| compound | space group | functional | remark | result |
|---|---|---|---|---|
| chalcopyrite copper gallium diselenide | I-42d, #122 | DFT-r2SCAN | - | magnetic moment per atom 0.00 μB per atom |
| Lu2MgZrS6 (lutetium magnesium zirconium sulfide) | C2/m, #12 | DFT-r2SCAN | - | compression modulus 52 GPa |
| ZnNa4TeO6(021) slab | C2/m, #12 | DFT-r2SCAN | perhaps lowered by a distortion | γ_surf 0.87 J m⁻² |
| GdIn3Ga8F36 | P-3 | DFT-r2SCAN | - | modulus of rigidity (G) 33 GPa; Young's modulus 77 GPa |
| AcLaO2S | P3m1, #156 | r2SCAN+rVV10 | - | decomposition energy (negative if stable) 10 meV per atom |
| Ta5MoTe4 (tantalum molybdenum telluride) | Cmmm, #65 | DFT (LDA) | - | compression modulus 71 GPa |
| Ba4Ce3O11 | P-1, #2 | DFT-r2SCAN | - | mass density 6.11 g/cm³; decomposition energy (negative if stable) 26 meV per atom; E_coh per atom 6.03 eV atom⁻¹ |
| SrLa2Ni2B2ON2 | I4/mmm | r2SCAN+rVV10 | the magnetic order is undecided | magnetic moment per atom 0.06 μB per atom |